Computed values

Crystal & Case & Functional & Remark & Result \\
\hline
*MoOCl4 → *MoCl4 + *O on Mo(110) predosed with hydrogen to 10.7 atoms nm⁻² & simulation cell of 1.12 nm² in the surface plane & harmonic transition-state theory on optB88-vdW//rev-vdW-DF2 & the same calculation in rev-vdW-DF2 missed its lab check on clean surfaces' barriers; an adsorbed state may be short-lived; it may split as it lands; the layer rearranges into a higher form than its reference, and a lower one may exist; no saddle, as the path falls straight to the products; may be too fast, as any rise to the separated fragments isn't counted & log10 of the forward rate constant in s⁻¹ (200 °C) 10.4; log10 of the forward rate constant in s⁻¹ (300 °C) 10.7; log10 of the forward rate constant in s⁻¹ (400 °C) 11.0 \\
surface dissociation step O2(ad) → 2 O(ad) on ruthenium(0001) with a pre-existing oxygen coverage of 11.8 atoms per nm² & simulation cell of 1.02 nm² in the surface plane & harmonic transition-state theory on rev-vdW-DF2 & this method missed its lab check on clean surfaces' barriers & log10 of the forward rate constant in s⁻¹ (200 °C) 11.5; log10 of the forward rate constant in s⁻¹ (300 °C) 11.8; log10 of the forward rate constant in s⁻¹ (400 °C) 12.0; log10 of the backward rate constant in s⁻¹ (300 °C, per site at unit coverages) -11.2 \\
Rh(111): C2H4* → 2 CH2* & - & harmonic transition-state theory on r2SCAN+rVV10//rev-vdW-DF2 & the same calculation in rev-vdW-DF2 missed its lab check on barriers; the slab's lower magnetic state isn't used & log10 of the forward rate constant in s⁻¹ (200 °C) 0.2; log10 of the forward rate constant in s⁻¹ (300 °C) 2.4; log10 of the forward rate constant in s⁻¹ (400 °C) 3.9; log10 of the backward rate constant in s⁻¹ (300 °C, per site at unit coverages) 2.1; log10 of the reaction probability per collision from the gas (300 °C) -1.0 \\
the reaction C2H5* → C2H4* + H* on Ir(211) & - & harmonic transition-state theory on RPBE//rev-vdW-DF2 & - & log10 of the forward rate constant in s⁻¹ (200 °C) 9.9; log10 of the forward rate constant in s⁻¹ (300 °C) 10.4; log10 of the forward rate constant in s⁻¹ (400 °C) 10.9; log10 of the backward rate constant in s⁻¹ (300 °C, per site at unit coverages) 4.9 \\